DFT results

Compound & Symmetry & System & Theory & Bulk modulus [GPa] & measured \\
\hline
TaHfInC & P-6m2 & - & DFT-PBEsol & 168 & - \\
RuRh$_{3}$Al$_{4}$ & P4/mmm & - & DFT-HSE06 & 219 & - \\
CdSnSSe & R$\bar{3}$m & - & DFT-PBEsol & 67 & - \\
ReSeTe & Pm & - & HSE06+D3(BJ) & 61 & - \\
YHfB$_{4}$ & P6/mmm & 1 + 1 superlattice & PET-OMAD-S (machine-learned potential) & 192 & - \\
TaSi$_{3}$C$_{4}$ & P3m1 & - & DFT-PBEsol & 215 & - \\
CdHgMg5S7 & R3m & - & DFT-PBEsol & 58 & - \\
B1 BaO & - & - & DFT-PBEsol & 78 & bulk modulus 74.06 GPa (298 K, isothermal) \\
Ta$_{3}$W & P4/mmm & - & DFT-PBEsol & 235 & - \\
Cd$_{4}$SSe$_{2}$Te & R3m & - & Stillinger-Weber (force field) & 51 & - \\
Ge$_{2}$Y$_{2}$S$_{5}$ & P$\bar{3}$m1 & - & DFT (LDA) & 50 & - \\
Y$_{2}$ZnAl & P4/mmm & - & DFT-PBEsol & 68 & - \\
Li2BaI4 & C2/m & - & LC-ωPBE & 9 & - \\
SrCa$_{2}$N$_{2}$ & P$\bar{3}$m1 & - & PET-OMat-S+D3(BJ) (machine-learned potential) & 69 & - \\
Sr4MgS5 & I4/mmm & - & DFT-PBEsol & 55 & - \\
Y$_{2}$CoZnC & P4/mmm & - & PET-OMat-S (machine-learned potential) & 102 & - \\
AlGa3SnAs2Se & Cm & - & DFT-PBEsol & 57 & - \\
3R-AgAlO$_{2}$ & - & - & DFT-PBEsol & 171 & - \\
CaMgS$_{2}$ & P4/mmm & - & PET-MAD-S 1.6 (machine-learned potential) & 68 & - \\
Sr$_{2}$Al$_{4}$Te$_{5}$Se$_{3}$ & P1 & - & DFT-PBEsol & 29 & - \\
Ta$_{5}$TiN$_{6}$ & Imm2 & - & DFT-PBEsol & 321 & - \\
Hg$_{3}$S$_{2}$Se & Cmc2$_{1}$ & - & PET-OMat-S+D3(BJ) (machine-learned potential) & 52 & - \\
TaV$_{3}$C$_{2}$N$_{2}$ & P3m1 & - & PET-OMAD-S (machine-learned potential) & 307 & - \\
ordered ZnSe$_{0.5}$Te$_{0.5}$ & P3m1 & - & SG4 & 56 & - \\
ordered Mo$_{0.5}$W$_{0.5}$Pt$_{5}$ & C2/m & - & EAM (force field) & 237 & - \\
CaZr2Ni2 & I4/mmm & - & DFT-PBEsol & 93 & - \\
monoclinic PbSiS2Se2 & No. 5 & - & DFT-r2SCAN & 17 & - \\
InB3N4 & P-4m2 & - & GFN1-xTB (tight binding) & 246 & - \\
ordered Hg$_{0.25}$Zn$_{0.75}$O & P$\bar{4}$m2 & - & MACE-MPA-0 (machine-learned potential) & 115 & - \\
HfV$_{2}$N & P4/nmm & - & PET-OMat-S (machine-learned potential) & 201 & - \\
Mg$_{2}$Y$_{3}$Ag & P4/mmm & - & DFT-PBEsol & 51 & - \\
BaAs$_{2}$Bi & C2/m & - & DFT-PBEsol & 32 & - \\